ZrRhIn2 (Cmcm)
functional: r²SCAN
shear modulus μ: 44.4 GPa
Young modulus: 117 GPa
lateral contraction ratio ν: 0.32
ρ_calc: 8.76 g/cm³
bulk modulus: 110 GPa
elastic anisotropy (universal index): 1.3

Ca2Ni3SnGe (calcium nickel tin germanide) (Pmma, #51)
functional: r²SCAN
shear modulus μ: 38.8 GPa
Young modulus: 99.7 GPa
lateral contraction ratio ν: 0.28
ρ_calc: 5.55 g/cm³
bulk modulus: 76.5 GPa
elastic anisotropy (universal index): 0.90

Th2(BO4)(PO4) (P21/c)
functional: r²SCAN
shear modulus μ: 61.3 GPa
Young modulus: 162 GPa
lateral contraction ratio ν: 0.32
ρ_calc: 7.73 g/cm³
bulk modulus: 142 GPa
elastic anisotropy (universal index): 0.43
experimental value: density = 7.82 g/cm³ (monoclinic, single crystal, calculated from X-ray cell)

TaV5Rh2 intermetallic (P-4m2, #115)
functional: r²SCAN
shear modulus μ: 113 GPa
Young modulus: 291 GPa
lateral contraction ratio ν: 0.29
ρ_calc: 9.50 g/cm³
bulk modulus: 232 GPa
elastic anisotropy (universal index): 0.35

La4Ni2Zn3 intermetallic (P2/m, #10)
functional: r²SCAN
shear modulus μ: 21.6 GPa
Young modulus: 56.8 GPa
lateral contraction ratio ν: 0.31
ρ_calc: 6.85 g/cm³
bulk modulus: 50.2 GPa
elastic anisotropy (universal index): 0.34

YPtGa3 intermetallic (I4mm, #107)
functional: r²SCAN
shear modulus μ: 33.4 GPa
Young modulus: 90.6 GPa
lateral contraction ratio ν: 0.36
ρ_calc: 8.74 g/cm³
bulk modulus: 103 GPa
elastic anisotropy (universal index): 0.26

rock salt TmBi
functional: r2SCAN+rVV10
shear modulus μ: 40.7 GPa
Young modulus: 101 GPa
lateral contraction ratio ν: 0.24
ρ_calc: 10.6 g/cm³
bulk modulus: 63.7 GPa
elastic anisotropy (universal index): 1.0

Ca3PdPt6B2 (calcium palladium platinum boride) (R-3m, #166)
functional: r²SCAN
shear modulus μ: 66.2 GPa
Young modulus: 173 GPa
lateral contraction ratio ν: 0.30
ρ_calc: 11.9 g/cm³
bulk modulus: 147 GPa
elastic anisotropy (universal index): 0.58

BaFeSi4O10 (P4/ncc, #130)
functional: r2SCAN+U
shear modulus μ: 28.6 GPa
Young modulus: 77.4 GPa
lateral contraction ratio ν: 0.36
ρ_calc: 3.35 g/cm³
bulk modulus: 82.7 GPa
elastic anisotropy (universal index): 1.0
experimental value: density = 3.402 g/cm³ (gillespite), bulk modulus = 62 GPa (gillespite I (tetragonal), single crystal, isothermal, static compression)

Sr2MgPd4Zn3 intermetallic (P-4m2, #115)
functional: r²SCAN
shear modulus μ: 24.9 GPa
Young modulus: 67.3 GPa
lateral contraction ratio ν: 0.35
ρ_calc: 6.80 g/cm³
bulk modulus: 75.6 GPa
elastic anisotropy (universal index): 0.29

Ti3Pd4In2 (C2/m)
functional: r²SCAN
shear modulus μ: 31.4 GPa
Young modulus: 87.7 GPa
lateral contraction ratio ν: 0.40
ρ_calc: 8.94 g/cm³
bulk modulus: 143 GPa
elastic anisotropy (universal index): 16

Ba5(PO4)3F (P63/m)
functional: r²SCAN
shear modulus μ: 30.4 GPa
Young modulus: 79.7 GPa
lateral contraction ratio ν: 0.31
ρ_calc: 4.72 g/cm³
bulk modulus: 70.5 GPa
elastic anisotropy (universal index): 0.03